PBEsol run on a single H adatom on bare MgO(100) (remark: the same calculation in r2SCAN+rVV10 missed its lab check on barriers) finished: hopping barrier along the easiest diffusion direction = 0.543 eV
DD-PBE0 on HSE06 geometries run on zinc-blende SiC, Cu_Si, 3C polytype, charge 0, spin 3/2, about Td symmetry, nucleus: Si with 4 C at 1.88 to 1.89 Å, 6.17 Å from the atom with the most spin, mean of 12 alike (remark: the isotropic part lacks core polarization) finished: isotropic hyperfine constant a(²⁹Si) = -0.27 MHz, anisotropic ²⁹Si hyperfine constant b (A∥ = a + 2b) = -0.29 MHz
HSE06 run on β-Ga2O3, (Zr_Ga–N_O) defect complex, in its lowest form at each charge (remark: not checked against measurements) finished: ΔE_f (q = 0) at a hydrostatic volume change ΔV/V_0 = -1.5% = 187 meV, ΔE_f (q = 0) at a hydrostatic volume change ΔV/V_0 = +1.5% = -182 meV, ΔE_form (-2% biaxial strain, (001) plane, q = 0) = 375 meV, ΔE_form (+2% biaxial strain, (001) plane, q = 0) = -359 meV, change in defect formation energy at -1% strain under uniaxial stress along [100], charge state 0 = 45 meV, change in defect formation energy at +1% strain under uniaxial stress along [100], charge state 0 = -42 meV
vdW-DF2 run on SiMe3(NMe2) adsorbed on bare Nb(110), coverage 0.81 per nm², intact (remark: the same calculation in r2SCAN+rVV10 missed its lab check) finished: binding energy to the surface (negative if bound) = -0.56 eV